Computed values

Ti6PdSb (space group Pm-3) by r2SCAN-L => enthalpy of formation -0.34 eV/atom
ScTeSe4 (space group #12), nanosheet, 2-layer slab by mBEEF => DOS within ~0.2 eV of EF 0.479 states/eV per atom